Calculated properties

ZrTi2 in Cmcm | r2SCAN | mean Bader charge (Zr) -0.24 e | mean Bader charge (Ti) 0.12 e
Pd8In2P in P4/mmm | r2SCAN | mean Bader charge (Pd) -0.22 e | mean Bader charge (In) 0.84 e | mean Bader charge (P) 0.05 e
CrRh9Pt2 in P4/mmm | r2SCAN | mean Bader charge (Cr) 1.03 e | mean Bader charge (Rh) -0.04 e | mean Bader charge (Pt) -0.32 e
C10H6Br2O2 in P21/c | r2SCAN+rVV10 | mean Bader charge (C) 0.19 e | mean Bader charge (H) 0.10 e | mean Bader charge (O) -1.20 e | mean Bader charge (Br) -0.05 e
CaAu3Sb in P2_1/c | r2SCAN | mean Bader charge (Ca) 1.44 e | mean Bader charge (Au) -0.54 e | mean Bader charge (Sb) 0.19 e
NbPd6Pt2 in C2/m | r2SCAN | mean Bader charge (Nb) 1.67 e | mean Bader charge (Pd) -0.12 e | mean Bader charge (Pt) -0.48 e
La6ReCl10 in P1 | r2SCAN+rVV10 | mean Bader charge (La) 1.67 e | mean Bader charge (Re) -2.20 e | mean Bader charge (Cl) -0.78 e
Hf2ZrNi4Bi4 in I-42m | r2SCAN | mean Bader charge (Hf) 1.56 e | mean Bader charge (Zr) 1.52 e | mean Bader charge (Ni) -0.77 e | mean Bader charge (Bi) -0.39 e
YCm4N5 in I4/m | r2SCAN | mean Bader charge (Y) 1.96 e | mean Bader charge (Cm) 1.74 e | mean Bader charge (N) -1.79 e
Au8Al2Si in Immm | r2SCAN | mean Bader charge (Au) -0.59 e | mean Bader charge (Al) 1.87 e | mean Bader charge (Si) 0.99 e
TaMoO4 in Cmmm | r2SCAN+U | mean Bader charge (Ta) 3.04 e | mean Bader charge (Mo) 2.05 e | mean Bader charge (O) -1.27 e
Gd2AgAl3 in R-3m | r2SCAN | mean Bader charge (Gd) 1.21 e | mean Bader charge (Ag) -1.53 e | mean Bader charge (Al) -0.30 e
Li2CdPb in Fm-3m | r2SCAN | mean Bader charge (Li) 0.86 e | mean Bader charge (Cd) -0.53 e | mean Bader charge (Pb) -1.18 e
Ca2IrPd3Si4 in P-4m2 | r2SCAN | mean Bader charge (Ca) 1.42 e | mean Bader charge (Ir) -1.52 e | mean Bader charge (Pd) -1.07 e | mean Bader charge (Si) 0.48 e
C11H14N3O5P in P-1 | r2SCAN+rVV10 | mean Bader charge (C) 0.14 e | mean Bader charge (H) 0.15 e | mean Bader charge (P) 3.59 e | mean Bader charge (O) -1.33 e | mean Bader charge (N) -0.16 e
LiCO2Br in Pmmn | r2SCAN+rVV10 | mean Bader charge (Li) 0.92 e | mean Bader charge (C) 2.40 e | mean Bader charge (O) -1.23 e | mean Bader charge (Br) -0.86 e
U2HfSe6 in C2/m | r2SCAN+rVV10 | mean Bader charge (U) 1.96 e | mean Bader charge (Hf) 2.09 e | mean Bader charge (Se) -1.00 e
TaPt2Zn2 in Cmmm | r2SCAN | mean Bader charge (Ta) 1.37 e | mean Bader charge (Pt) -1.02 e | mean Bader charge (Zn) 0.34 e
Ti2PS10 in P21212 | r2SCAN+rVV10 | mean Bader charge (Ti) 1.77 e | mean Bader charge (P) 1.60 e | mean Bader charge (S) -0.51 e
MnPdPtAl in F-43m | r2SCAN | mean Bader charge (Mn) 0.96 e | mean Bader charge (Pd) -0.98 e | mean Bader charge (Pt) -1.90 e | mean Bader charge (Al) 1.92 e
Sc2Co3Si5 in C2/c | r2SCAN | mean Bader charge (Sc) 1.59 e | mean Bader charge (Co) -0.96 e | mean Bader charge (Si) -0.06 e
La6SnP2Se3 in C2/m | r2SCAN+rVV10 | mean Bader charge (La) 1.61 e | mean Bader charge (Sn) -1.72 e | mean Bader charge (P) -1.84 e | mean Bader charge (Se) -1.42 e
C12H16O7 in P-1 | r2SCAN+rVV10 | mean Bader charge (C) 0.59 e | mean Bader charge (H) 0.06 e | mean Bader charge (O) -1.15 e
Na2TcCl2F4 in C2/m | r2SCAN | mean Bader charge (Na) 0.91 e | mean Bader charge (Tc) 2.20 e | mean Bader charge (Cl) -0.59 e | mean Bader charge (F) -0.71 e